Simulation summary

According to r2SCAN meta-GGA, SnCO3 [Pnma] has an electrons per atom (filled shells, Sn 5s) of 1.8, a band centre from the valence band top (filled shells, Sn 5s) of -3.87 eV, an electrons per atom (filled shells, Sn 5p) of 1.0, a band centre from the valence band top (filled shells, Sn 5p) of -3.84 eV, an electrons per atom (filled shells, C 2p) of 1.4 and a band centre from the valence band top (filled shells, C 2p) of -6.85 eV.